We ran r²SCAN+rVV10 on a shorted capacitor of tetragonal (P4mm) PbTiO3 (001) between Pt(001) electrodes (17 cation planes thick, ending in PbO, fcc Pt strained to fit the film, abrupt single-domain model, with La in place of all the outermost cations at its top interface, polarized away from the top interface, at the interface that the polarization points away from) (remark: not checked against measurements) and found that its area-normalised count of contacts from film lanthanum to electrode platinum is 26.6 per nm², its shortest contact distance between film La and electrode Pt atoms is 3.43 Å and its mean interfacial bond length between film La and electrode Pt is 3.44 Å.